Computed values

gadolinium borate (Pnma), U: 5, valence: 3; r2SCAN+U, with Gd³⁺ and U = 5 eV; highest filled 4f level in r2SCAN+U: -5.3 eV; lowest empty 4f level in r2SCAN+U: 6.4 eV
samarium oxide (C2/m), U: 5, valence: 3; r2SCAN+U, with Sm³⁺ and U = 5 eV; highest filled 4f level in r2SCAN+U: -2.7 eV; lowest empty 4f level in r2SCAN+U: 3.2 eV
Gd2 O10 Rb5 Sc3 (C2/m), U: 5, valence: 3; r2SCAN+U, with Gd³⁺ and U = 5 eV; highest filled 4f level in r2SCAN+U: -4.5 eV; lowest empty 4f level in r2SCAN+U: 7.3 eV
SrGdCuSe3 (Pnma), U: 5, valence: 3; r2SCAN+U, with Gd³⁺ and U = 5 eV; highest filled 4f level in r2SCAN+U: -7.9 eV; lowest empty 4f level in r2SCAN+U: 3.9 eV